With PBEsol on rescaled r2SCAN geometries, we obtain for the Mo-Cl complex formed by replacing two Cu atoms with one Mo and one Cl in Cu [Fm-3m, No. 225] (periodic simulation cell of 108 sites) (remark: not checked against measurements; only an order of magnitude, with no vibrational entropy) a log10 of the equilibrium pairing constant (the pairs' concentration over the product of the lone atoms', all per host atom, in dilute solution at 100 °C) of 3.1 and a log10 of the equilibrium pairing constant (the pairs' concentration over the product of the lone atoms', all per host atom, in dilute solution at 400 °C) of 2.4.
With RPBE on rescaled r2SCAN geometries, we obtain for a pair of substitutional ruthenium atoms on the Al sublattice of Al [Fm-3m, No. 225] (periodic simulation cell of 108 sites) (remark: not checked against measurements; takes r2SCAN's k-mesh correction, which is too large for this functional; the interaction reaches far, so further shells and periodic images may matter; may not be converged with the k-mesh; only an order of magnitude, with no vibrational entropy) a log10 of the equilibrium pairing constant (the pairs' concentration over the product of the lone atoms', all per host atom, in dilute solution at 100 °C) of 4.0 and a log10 of the equilibrium pairing constant (the pairs' concentration over the product of the lone atoms', all per host atom, in dilute solution at 400 °C) of 2.8.